We ran HSE06 on a (11-20)-oriented rhombohedral ZnInAsTe surface (R3m, No. 160) (thickness t = 4.3 Å) and found that its ionization potential (IP) is 5.67 eV.
We ran r2SCAN on a (010)-oriented monoclinic Ge2Si2C surface (Cm, No. 8) (thickness t = 3.6 Å) and found that its ionization potential (IP) is 5.02 eV.
We ran mTASK on a (11-20) film of CdInSbSe (about 9 Å thick (on the ordered crystal's own axes), with As for the outermost Sb) and found that its ionization potential (IP) is 5.39 eV.
When the (110) surface of InAlAsSb (Pmn21) (11.2 Å film) is calculated with HSE06, the ionization potential (IP) is 5.32 eV.
We ran HSE06+D3 on a 2D sheet of rhombohedral Cu2SnBr6 (R-3, No. 148) (thickness 1 layer) and found that its ionization potential (IP) is 6.75 eV.
We ran HSE12 on a (110)-oriented orthorhombic SrY2Te4 surface (Cmcm, No. 63) (thickness t = 8.3 Å) and found that its ionization potential (IP) is 5.90 eV.
When the (0001) surface of NiSnO3 (R-3) (9.2 Å film) is calculated with HSE06, the ionization potential (IP) is 6.66 eV.
We ran HISS on a (110)-oriented monoclinic Tl2RuCl2Br4 surface (C2/m, No. 12) (thickness t = 11.3 Å) and found that its ionization potential (IP) is 7.30 eV.
We ran r2SCAN on a (100)-oriented anti-K2NiF4-type K4OBr2 surface (thickness t = 5.1 Å) and found that its ionization potential (IP) is 2.69 eV.
We ran PBEsol on a (001)-cut slab of Ni2PtF8 (thickness ≈ 8 Å, indices referred to the ordered cell, Cl substituted for the outermost F) and found that its ionization potential (IP) is 6.54 eV.
We ran r2SCAN+rVV10 on Sn substituting for Zr (next to 3 S and 3 Se) in a sheet of Zr2TiS3Se3 (1 in 6) and found that its ionization potential (IP) is 6.09 eV.
When a (010)-oriented monoclinic CdZn3S2Se2 surface (Cm, No. 8) (thickness t = 5.9 Å) is calculated with r2SCAN, the ionization potential (IP) is 6.05 eV.
We ran GAM on a (11-20)-oriented hexagonal RbScTe2 surface (P6_3/mmc, No. 194) (thickness t = 10.6 Å) and found that its ionization potential (IP) is 3.91 eV.
We ran TASK on a 2D sheet of rhombohedral VTe2H (R3m, No. 160) (thickness 1 layer) and found that its ionization potential (IP) is 4.89 eV.
We ran r2SCAN on a (010)-oriented orthorhombic Ag2GeS2Te surface (Imm2, No. 44) (thickness t = 5.9 Å) and found that its ionization potential (IP) is 5.17 eV.
We ran HISS on a 2D sheet of rhombohedral Ta2W2O11 (R-3m, No. 166) (thickness 1 layer) and found that its ionization potential (IP) is 10.79 eV.